Simulation summary

r²SCAN+rVV10 run on Sc5Sb4Te (I4/m) finished: states at Fermi level with spin-orbit coupling = 0.26 per eV per atom